First-principles data

DFT (r2SCAN) run on M'-gadolinium tantalate (11-1), top layer O, then 2 O finished: moment within spheres of topmost atoms (Gd) = 6.85 μB
DFT (r2SCAN) run on rhombohedral Sc3C (scandium carbide) (space group R-3m, No. 166), (0001) facet, top layer a half layer of C, then Sc finished: moment within spheres of topmost atoms (Sc) = 0.22 μB
DFT (r2SCAN) run on tetragonal Ba3Sc2O7 (barium scandium oxide) (space group I4/mmm, No. 139), (001) facet, top layer O, then Ba finished: moment within spheres of topmost atoms (O) = 0.45 μB
DFT (r2SCAN) run on Ti2In5 (space group P4/mbm), (110) surface, ending in TiIn2 over 2 In finished: moment within spheres of topmost atoms (Ti) = 1.35 μB